Simulation summary

[r2SCAN] TaN in P-6m2, WC-type structure, in compression along [0001], other stresses relaxed (remark: past the first instability in r2SCAN): length of the most stretched Ta–N bond at 20% compressive strain = 2.125 Å